DFT results

oxidation of the Si-Si bond in the silicon cluster model Si(SiH3)2(OH)-SiH3 by H2O2 in aqueous solution, 1 further explicit water, etchant at 1 mol/L, multistep oxidation; DLPNO-CCSD(T)/CBS//B3LYP-D4 plus ωB97M-V/SMD solvation (remark: this method missed its lab check); Gibbs free energy of activation ΔG‡ at 25 °C for the greatest climb from the reactants or any previously reached minimum 127.2 kJ/mol; log10(k_Eyring/s⁻¹) per bond at 25 °C with 1 mol/L etchant -9.5